Simulation summary

When Nb3Ag [Cmmm] (on the lattice of Mo3Ag) is calculated with PBE, the calculated band gap is 0.0 eV. Experiment gives unstrained Nb3Ag (phase not stated) a band gap of 0 eV (a metal, no gap). When TaAlRu2 [P4/mmm] is calculated with r2SCAN, the calculated band gap is 0.0 eV.